Simulation summary

H2S adsorbed on bare monoclinic HfO2(-111) (coverage 0.76 per nm², intact) was studied in RPA@PBEsol//r2SCAN+rVV10 (remark: not checked against measurements; at best metastable, as a reacted form is lower in r2SCAN+rVV10), where its electronic adsorption energy ΔE_ads, exothermic negative equals -0.73 eV. B₂H₆ on a Si(100)-(2×1) slab whose dimers each hold one OH and one H, with all OH on the same side of the row (coverage 0.85 per nm², intact) was studied in rev-vdW-DF2//r2SCAN+rVV10 (remark: not checked against measurements), where its electronic adsorption energy ΔE_ads, exothermic negative equals -0.26 eV. PCl₃ on hydroxylated α-Al₂O₃(0001) with 15.3 bridging OH per nm² (coverage 0.73 per nm², intact) was studied in HSE06-D3//r2SCAN+rVV10 (remark: not checked against measurements; at best metastable, as a reacted form is lower in r2SCAN+rVV10), where its electronic adsorption energy ΔE_ads, exothermic negative equals -0.69 eV. Within rev-vdW-DF2//r2SCAN+rVV10, MoCl₅/a-SiO₂ (dried surface, strained exposed Si, 1.4 free OH nm⁻²) (coverage 0.69 per nm², intact) (remark: the same calculation in r2SCAN+rVV10 missed its lab check; one small patch, and a learned potential made the glass; the surface is metastable, as it has a lower form; at best metastable, as a reacted form is lower in r2SCAN+rVV10) is found to have an electronic adsorption energy ΔE_ads, exothermic negative of -0.77 eV. adsorbed RuO₃ on Ru(10-15) was studied in RPBE//rev-vdW-DF2 (remark: the same calculation in rev-vdW-DF2 missed its lab check), where its adsorbate binding energy (negative = attractive) equals -4.82 eV and its E_form (ref. Ru(s), H₂O(g), H₂(g)) equals 0.70 eV. Hf(OtBu)4 adsorbed on Mo(110), with half a layer of O in threefold hollows (2×1) (coverage 0.55 per nm², intact) was studied in r2SCAN+rVV10 (remark: not checked against measurements; at best metastable, as a reacted form is lower in r2SCAN+rVV10), where its electronic adsorption energy ΔE_ads, exothermic negative equals -1.69 eV. Within RPBE//rev-vdW-DF2, SiCl3F adsorbed on Si-terminated IrSi(011) (axes b < a < c) (remark: the same calculation in rev-vdW-DF2 missed its lab check) is found to have an adsorbate binding energy (negative = attractive) of 0.26 eV and a formation energy referenced to gas-phase HF, SiH₄, HCl and H₂ of -2.95 eV. Within r2SCAN+rVV10, BuPO3H2 adsorbed on TiN(111), with a full layer of O in the places of the next N (coverage 0.68 per nm², intact) (remark: not checked against measurements; an idealized termination; at best metastable, as a reacted form is lower in r2SCAN+rVV10; a bond of the surface opens) is found to have an electronic adsorption energy ΔE_ads, exothermic negative of -2.05 eV. N2 adsorbed on Ir(211) precovered with 11.0 F per nm² (1.09 nm² cell) was studied in r2SCAN+rVV10//rev-vdW-DF2 (remark: the same calculation in rev-vdW-DF2 missed its lab check on clean surfaces; the layer rearranges into a higher form than its reference, and a lower one may exist), where its adsorbate binding energy (negative = attractive) equals -0.40 eV and its ΔE_ads relative to the clean surface (positive = weaker adsorption) equals 0.73 eV. hydroxylated anatase TiO₂(001) (4.7 terminal OH per nm²) with adsorbed N₂ (coverage 0.78 per nm², intact) was studied in HSE06-D3//r2SCAN+rVV10 (remark: not checked against measurements; the real surface's reconstruction is left out), where its electronic adsorption energy ΔE_ads, exothermic negative equals -0.21 eV. Sn(NMe2)4 adsorbed on β-Si3N4(0001) with 6.0 F and 6.0 NH per nm² (coverage 0.67 per nm², intact) was studied in rev-vdW-DF2//r2SCAN+rVV10 (remark: not checked against measurements), where its electronic adsorption energy ΔE_ads, exothermic negative equals -0.57 eV.